Within r²SCAN+rVV10, a Mo atom (in Cl4Mo; bonded to 4 Cl, and to 3 Ti of the surface) of the adsorbed product of the step MoCl5 → MoCl4* + Cl* on clean Ti(0001) surface (at a coverage of 0.84/nm²) (remark: the product may have lower forms) is found to have a shortest Mo-Cl bond distance of 2.49 Å, a length of the longest molybdenum–chlorine bond of 2.58 Å, a shortest adsorbate–surface Mo–Ti distance of 2.39 Å, a longest Mo–Ti bond length to the surface of 2.67 Å and a height above the topmost non-hydrogen atom of the adsorbate-free surface of 1.8 Å.